Calculated properties

DFT-HSE06 gives monoclinic GaNbO₄ (C2/m) a mean distance from Ga to its 6 nearest neighbours of 1.992 Å.

DFT-r2SCAN gives β-B₂O₃(010) (6.9 Å thick film) (remark: doubtful: it includes the strain energy of another functional's geometry) a surface energy of 0.65 J/m2. In experiments on B2O3 (phase not stated), the mean surface energy is 0.096 J/m² (solid).

DFT-PBEsol predicts that the (101) surface of NaFeP (P4/nmm) (6.5 Å film) has a magnetic moment of 0.31 μB/atom.

r2SCAN+D3(BJ)-ATM+SOC predicts that a neutral Y-on-In antisite in Y3PdAuAgIn3 (P3) (27-atom cell) has a density of states within about 0.4 eV of the Fermi level of 0.463 states/eV per atom.

DFT-r2SCAN gives Ga substituting for Ge in Ag2GeSiTe4 (Fmm2) (1 in 4) a substitution energy of -0.47 eV.

MS-PBEl predicts that P substituting for S (2-fold site) in PtGeS2Se (C2/m) (12.5% P) has a calculated widest gap near the Fermi level of 0.388 eV and a calculated gap between filled and empty levels of 0.344 eV.

DFT-HSE06 predicts that tetragonal K₂SCl₄Br₂ (I4/m) has a calculated smallest direct gap of 2.948 eV.

DFT-r2SCAN predicts that FeNi2 (P-3m1) has a density of states within about 0.4 eV of the Fermi level of 0.842 states/eV per atom, a spin polarisation near the Fermi level of -67.12 % and a largest spin moment on one atom of 2.914 μB.

DFT-HSE06 predicts that monoclinic ordered Zn₀.₄Cd₀.₆S₀.₂Te₀.₈ (Cm) has a calculated band gap of 1.49 eV.

PET-OMat-S (machine-learned potential) predicts that tetragonal RhPdAs (P4/nmm) has a lowest optical phonon at the zone centre (negative if imaginary) of 55.62 cm⁻¹.

DFT-PBEsol gives a neutral Y interstitial in Y8NSe3S3 (R-3m) (30-atom cell, from the pure elements) a formation energy of 2.59 eV.

DFT-PBEsol gives a sulfur-for-chlorine substitution (site 2 of 2) in monoclinic Rb₄AuICl₂ (P2/m) (on 1 of 8 sublattice sites) a net spin moment of the cell of 1 μB and a largest spin moment on one atom of 0.819 μB.

DFT-HSE06 gives hexagonal CeAgPb(10-10) (P6₃mc) (8.4 Å thick film) a magnetic moment of 0.36 μB/atom.

DFT-PBEsol gives hexagonal Au₃Cu(10-11) (P6₃/mmc) (10.1 Å thick film) a surface energy of 1.22 J/m2.

PET-MAD-S 1.6 (machine-learned potential) gives the (11-20) surface of BeCdZnTe3 (P3m1) (4.3 Å film) a surface energy of 0.23 J/m2.

r2SCAN+rVV10 predicts that Cd substituting for Sc in MgY2ScC (P4/mmm) (1 in 6) has a substitution energy of 1.04 eV.